Computed values

HSE predicts that Pt5 Rh7 (space group C2/m) has a near-Fermi-level density of states (DOS, window half-width ≈ 0.4 eV) of 1.078 states/eV per atom. GGA-PBEsol predicts that Ag2 As2 Cs3 K1 (space group Pm) has an incompressibility of 19 GPa.